Calculated properties

r²SCAN run on monoclinic CY (010) surface in C2/m, 8.7-Å-thick slab finished: ⟨dNN⟩ = 1.884 Å, separation of the film's two opposite outermost atomic planes = 6.908 Å, shortest nearest-neighbor distance = 1.344 Å